First-principles data

Task: estimate the r2SCAN meta-GGA result for Mn<sub>2</sub>Ni<sub>3</sub>Zn in P4/mmm, no. 123.
Answer: mean interband ε2 from 800 to 2500 nm 18

Task: estimate the r2SCAN meta-GGA result for P<sub>2</sub>Zr<sub>3</sub> in Pnma, no. 62.
Answer: mean interband ε2 from 800 to 2500 nm 34

Q: What does r2SCAN meta-GGA give for In<sub>3</sub>RuSn<sub>2</sub>Y<sub>3</sub> in P-62m, no. 189?
A: The mean interband ε2 from 800 to 2500 nm is 20.

Q: What does r2SCAN meta-GGA give for NiPt<sub>2</sub>Sn<sub>3</sub>Y<sub>3</sub> in P-62m, no. 189?
A: The mean interband ε2 from 800 to 2500 nm is 26.

Task: estimate the r2SCAN meta-GGA result for Pd12PtBi3 in P4/mmm.
Answer: mean interband ε2 from 800 to 2500 nm 66

Q: What does r2SCAN meta-GGA give for AgGe<sub>2</sub>Pd<sub>7</sub> in I4/mmm, no. 139?
A: The mean interband ε2 from 800 to 2500 nm is 39.

Task: estimate the r2SCAN+rVV10 result for ordered Hf<sub>2</sub>Te<sub>2.5</sub>S<sub>0.5</sub> in C2/m, no. 12.
Answer: mean interband ε2 from 800 to 2500 nm 8.8

Task: estimate the r2SCAN meta-GGA result for GePt<sub>2</sub>Zr<sub>2</sub> in P4/mbm, no. 127.
Answer: mean interband ε2 from 800 to 2500 nm 38

Q: What does r2SCAN meta-GGA give for Ga<sub>2</sub>Si<sub>2</sub>Y<sub>3</sub> in C2/m, no. 12?
A: The mean interband ε2 from 800 to 2500 nm is 21.

Q: What does r2SCAN meta-GGA give for Fe5Ni4 in I4/mmm?
A: The mean interband ε2 from 800 to 2500 nm is 29.

Task: estimate the r2SCAN meta-GGA result for CNSc<sub>6</sub>Sn<sub>2</sub> in P4/mmm, no. 123.
Answer: mean interband ε2 from 800 to 2500 nm 14

Task: estimate the r2SCAN meta-GGA result for Ca<sub>5</sub>CdPb<sub>3</sub> in P6<sub>3</sub>/mcm, no. 193.
Answer: mean interband ε2 from 800 to 2500 nm 19

Task: estimate the r2SCAN meta-GGA result for Cu<sub>2</sub>PtTi in P2<sub>1</sub>/m, no. 11.
Answer: mean interband ε2 from 800 to 2500 nm 30

Task: estimate the r2SCAN meta-GGA result for CuP<sub>2</sub>Pd<sub>7</sub> in I4/mmm, no. 139.
Answer: mean interband ε2 from 800 to 2500 nm 36

Task: estimate the r2SCAN meta-GGA result for V3MnRu2 in P4/mmm.
Answer: mean interband ε2 from 800 to 2500 nm 38

Task: estimate the r2SCAN meta-GGA result for VW3Cr2B4 in Amm2.
Answer: mean interband ε2 from 800 to 2500 nm 57

Q: What does r2SCAN meta-GGA give for Al<sub>5</sub>Cu<sub>2</sub>Y in Immm, no. 71?
A: The mean interband ε2 from 800 to 2500 nm is 37.

Q: What does r2SCAN meta-GGA give for CrNb<sub>2</sub>V<sub>3</sub> in R-3m, no. 166?
A: The mean interband ε2 from 800 to 2500 nm is 46.

Task: estimate the r2SCAN meta-GGA result for Ag6ZnAl in P-6m2.
Answer: mean interband ε2 from 800 to 2500 nm 37

Task: estimate the r2SCAN meta-GGA result for AuRu<sub>4</sub>Zr<sub>5</sub> in P4/mmm, no. 123.
Answer: mean interband ε2 from 800 to 2500 nm 40

Task: estimate the r2SCAN meta-GGA result for InPdSc<sub>2</sub> in P4/mmm, no. 123.
Answer: mean interband ε2 from 800 to 2500 nm 17

Q: What does r2SCAN meta-GGA give for B<sub>2</sub>Nb<sub>2</sub>Ru<sub>5</sub>Sn in P4/mbm, no. 127?
A: The mean interband ε2 from 800 to 2500 nm is 18.

Q: What does r2SCAN meta-GGA give for DyPdTl in P-62m?
A: The mean interband ε2 from 800 to 2500 nm is 29.

Q: What does r2SCAN meta-GGA give for Cu<sub>2</sub>EuGe<sub>2</sub> in I4/mmm, no. 139?
A: The mean interband ε2 from 800 to 2500 nm is 34.